Simulation summary

LAK on r2SCAN geometries gives an In atom (neighbours O at 2.03, 2.09, 2.14, 2.19 and 2.34 Å; H at 2.29 Å; nearest metal Ga at 2.99 Å; 2.29 Å from the defect) at interstitial H (charge 0; as H on metal; nearest metals In at 2.3 Å, Ga at 3.1 Å, In at 3.1 Å, Zn at 3.2 Å and In at 3.2 Å) in low-density amorphous structure of InGaZnO4 at 5.24 grams per cubic centimetre (remark: a learned potential made the glass; the isotropic part lacks core polarization; this form is never the stable one in HSE06) a ¹¹⁵In isotropic hyperfine coupling constant of -257 MHz, a ¹¹⁵In A-tensor principal value (smallest by absolute value) of -236 MHz, a ¹¹⁵In hyperfine interaction along the principal axis of second-strongest coupling of -266 MHz and a ¹¹⁵In hyperfine interaction along the principal axis of strongest coupling of -267 MHz.